Simulation summary

When a cluster of 2 tantalum atoms on hydroxylated monoclinic HfO2(-111) with terminal and bridging OH densities of 2.3 and 2.3 per nm² (energetically lowest form found, including reactive binding to the surface) is calculated with HSE06+D3(BJ)//r2SCAN+rVV10 (remark: the same calculation in r2SCAN+rVV10 missed its lab check; may include a change of the surface itself; it reacts with the surface, and a lower structure may well be missing), the E_b/n relative to isolated adatoms (positive = attractive) is 1.34 eV. We ran RPBE on diffusion of the pair of substitutional Zn and a vacancy on Si sites along the (131) twin boundary in C54 TiSi2 (a shortest, c longest) (remark: not checked against measurements) and found that its barrier height for diffusive migration along [10-1] is 1.30 eV, its E_m in the plane, perpendicular to [10-1] is 1.67 eV, its lowest-direction migration energy relative to bulk is 0.44 eV and its migration barrier in the easiest direction minus the bulk's, plus the segregation energy is -1.02 eV.